Q: What does r2SCAN give for an O vacancy near the interface of SiO2 on relaxed Si0.25Ge0.75(001) (0.1 Å into the Si0.25Ge0.75 from interface 1, total charge +1, reaction: Si-H-Si → Si-Si + H on a nearby anion) (remark: one path at one site in one model; the products have a lower arrangement; only H's modes are counted; not checked against measurements)?
A: The zero-point correction to the forward barrier (with hydrogen) is -0.066 eV, the zero-point correction to the forward barrier (with deuterium) is -0.047 eV, the zero-point correction to the reverse barrier (with hydrogen) is -0.150 eV, the zero-point correction to the reverse barrier (with deuterium) is -0.106 eV, the zero-point correction to the reaction energy (with hydrogen) is 0.084 eV and the zero-point correction to the reaction energy (with deuterium) is 0.059 eV.

Task: estimate the rev-vdW-DF2 result for the reaction MoCp(NO)* → Mo(NO)* + (Cp)* on Mo(111).
Answer: zero-point correction to the forward barrier -0.09 eV

Q: What does r2SCAN give for N vacancy close to the GaN(0001)/HfO2 interface (4.1 Å into the GaN from interface 1, the Ga face, (0001), of GaN against HfO2, total charge +2, reaction: H in the N vacancy → the vacancy + H on a nearby anion) (remark: one path at one site in one model; only H's modes are counted; not checked against measurements)?
A: The zero-point correction to the forward barrier (with hydrogen) is 0.000 eV, the zero-point correction to the forward barrier (with deuterium) is 0.000 eV, the zero-point correction to the reverse barrier (with hydrogen) is -0.160 eV, the zero-point correction to the reverse barrier (with deuterium) is -0.113 eV, the zero-point correction to the reaction energy (with hydrogen) is 0.159 eV and the zero-point correction to the reaction energy (with deuterium) is 0.113 eV.

Task: estimate the r2SCAN result for N_2O≡Si dangling bond near the Si(001)/Si2N2O interface (3.4 Å into the amorphous Si2N2O from interface 2, total charge 0, reaction: Si• + HF → Si-F + H) (remark: one path at one site in one model; the released atom ends up bonded, not free; an end point may not be fully relaxed; more than one step, with one saddle converged; the reactants have a lower arrangement; only H's modes are counted; not checked against measurements).
Answer: zero-point correction to the forward barrier (with hydrogen) -0.158 eV, zero-point correction to the forward barrier (with deuterium) -0.111 eV, zero-point correction to the reverse barrier (with hydrogen) -0.057 eV, zero-point correction to the reverse barrier (with deuterium) -0.040 eV, zero-point correction to the reaction energy (with hydrogen) -0.100 eV and zero-point correction to the reaction energy (with deuterium) -0.071 eV

Q: What does r2SCAN give for a normal Al-O bond at the orthorhombic HfO2(100)/amorphous Al2O3 interface (1.1 Å into the amorphous Al2O3 from interface 1, total charge 0, reaction: Al-O + H2 → Al-H + H-O) (remark: one path at one site in one model; may include a change elsewhere in the stack; r2SCAN's zero-point terms may not suit the hybrids; only H's modes are counted; not checked against measurements)?
A: The zero-point correction to the forward barrier (with hydrogen) is 0.021 eV, the zero-point correction to the forward barrier (with deuterium) is 0.015 eV, the zero-point correction to the reverse barrier (with hydrogen) is -0.040 eV, the zero-point correction to the reverse barrier (with deuterium) is -0.028 eV, the zero-point correction to the reaction energy (with hydrogen) is 0.061 eV and the zero-point correction to the reaction energy (with deuterium) is 0.043 eV.

Q: What does r2SCAN give for a regular Si-N bond near the nitridated SiO2/4H-SiC interface on either polar face of 4H-SiC (0.3 Å into the amorphous SiO2 from interface 1, the Si face, (0001), of 4H-SiC against nitrided SiO2, total charge 0, reaction: Si-N + HF → Si-F + H-N) (remark: one path at one site in one model; an end point may not be fully relaxed; more than one step, with one saddle converged; the path dips below its start; only H's modes are counted, with one too many at the saddle; not checked against measurements)?
A: The zero-point correction to the forward barrier (with hydrogen) is 0.047 eV, the zero-point correction to the forward barrier (with deuterium) is 0.033 eV, the zero-point correction to the reverse barrier (with hydrogen) is 0.010 eV, the zero-point correction to the reverse barrier (with deuterium) is 0.007 eV, the zero-point correction to the reaction energy (with hydrogen) is 0.037 eV and the zero-point correction to the reaction energy (with deuterium) is 0.026 eV.